{"compound": "reaction Rh(cod)(Cp)* → Rh(Cp)* + cod* on Rh(211) precovered with 7.3 CO per nm²", "system": "1.78 nm² cell, cod: 1,5-cyclooctadiene", "method": "harmonic transition-state theory on optB88-vdW//rev-vdW-DF2", "remark": "the same calculation in rev-vdW-DF2 missed its lab check on clean surfaces' barriers; the barrier may be far too high, as the path may not begin at the reactant's lowest pose; DFT didn't follow the whole path; may be too fast, as any rise to the separated fragments isn't counted", "log10 of the reactive sticking coefficient at 300 °C, neglecting site blocking by the layer": 0.0}
{"compound": "HCOOH* dissociating to COOH* + H* on Ru(101̄5) at 2.4 Me-amd/nm²", "system": "1.69 nm² cell, Me-amd: N,N'-dimethylacetamidinate", "method": "harmonic transition-state theory on rev-vdW-DF2", "remark": "this method missed its lab check on clean surfaces' barriers; any barrier to entering the layer is left out; no saddle, as the path falls straight to the products", "log10 of the reactive sticking coefficient at 300 °C, neglecting site blocking by the layer": 0.0}